First-principles data

Formula & Symmetry & Theory & Result \\
\hline
C13H9N2O3ReS & P-1 & r²SCAN with spin–orbit coupling & valence spin splitting 0.00 meV; valence spin splitting coefficient α 0.00 eV Å; conduction spin splitting 0.00 meV; conduction spin splitting coefficient α 0.00 eV Å \\
K3Cr2Cl7 & I4/mmm & r²SCAN+U+rVV10 & mean Bader charge (K) 0.88 e; mean Bader charge (Cr) 1.38 e; mean Bader charge (Cl) -0.77 e \\
CaO$_2$ & Immm & r²SCAN & gap slope with pressure 11.3 meV/GPa; calculated gap slope with log volume -1.13 eV; calculated least direct gap slope with log volume -1.30 eV; hydrostatic bulk modulus 101 GPa \\
Ba$_5$Tm$_8$Zn$_4$O$_{21}$ & I4/m & r²SCAN & field gradient Vzz (Zn) 4.03 ×10²¹ V/m²; field gradient's asymmetry (Zn) 0.29; quadrupole coupling size (Zn) 11.9 MHz; highest NQR line (Zn) 3.51 MHz \\
MgSc$_2$F$_8$ & C2/m & r²SCAN & quadrupole coupling size (Sc) 24.8 MHz; highest NQR line (Sc) 5.20 MHz \\
Pu4MoO10 & R-3m & r²SCAN shifted to the HSE06 gap & refractive index at long wavelengths 2.58; electronic permittivity 6.67; refractive index at 589 nm 2.96; birefringence at long wavelengths 0.159; birefringence at 589 nm 0.526; onset of direct absorption at 1 per μm 1.76 eV \\
AgMgP$_2$O$_7$ & C2 & r²SCAN & field gradient Vzz (Ag) -11.3 ×10²¹ V/m²; field gradient's asymmetry (Ag) 0.10; field gradient Vzz (Mg) 1.62 ×10²¹ V/m²; field gradient's asymmetry (Mg) 0.19; quadrupole coupling size (Mg) 7.79 MHz; highest NQR line (Mg) 2.32 MHz \\
LaCuMgS$_3$ & P2$_1$/m & HSE & calculated least direct gap 1.77 eV; calculated band gap with spin-orbit coupling 1.75 eV \\
K$_6$SrBr$_8$ & Fm-3m & r²SCAN+rVV10 shifted to the HSE06 gap & onset of direct absorption at 10 per μm 6.50 eV; direct absorption at 589 nm 0.00 per μm; efficiency of an ideal solar cell 0.5 μm thick by direct absorption 0.0 % \\
La$_2$Ni$_4$ZnSn$_3$ & P-4m2 & r²SCAN & plasma frequency 3.68 eV; rms Fermi velocity 3.97 ×10⁵ m/s; resistivity times mean free path 15.5 ×10⁻¹⁶ Ω m²; lowest plasma frequency 3.00 eV; highest plasma frequency 3.97 eV; resistivity times mean free path along best axis 13.0 ×10⁻¹⁶ Ω m² \\
MnRh$_2$Se$_4$ & Fd-3m & r²SCAN & net moment 0.0 μB/atom \\
Pd9ZnAl2 & P4/mmm & r²SCAN & mean interband ε2 from 800 to 2500 nm 30 \\
tetragonal Zn2Au4Ce & No. 139 & r²SCAN & states at the Fermi level 0.50 per eV per atom \\
MnCu$_4$Zn & C2/m & r²SCAN & electrons per atom (filled shells, Mn 3d) 5.7; band centre from the Fermi level (filled shells, Mn 3d) -3.19 eV; electrons per atom (filled shells, Cu 3d) 9.8; band centre from the Fermi level (filled shells, Cu 3d) -3.25 eV; electrons per atom (filled shells, Zn 3d) 10; band centre from the Fermi level (filled shells, Zn 3d) -7.66 eV \\
(H$_3$O)LiSO$_4$ & Pna2$_1$ & r²SCAN with spin–orbit coupling & valence spin splitting 0.00 meV; conduction spin splitting 0.00 meV \\
BaSr$_2$Pt$_2$ & P4/mbm & r²SCAN & interband ε2 (0.5 eV) 30; interband ε2 (0.75 eV) 26; interband ε2 (1 eV) 18; interband ε2 (1.25 eV) 17; interband ε2 (1.5 eV) 19; interband ε2 (2 eV) 12 \\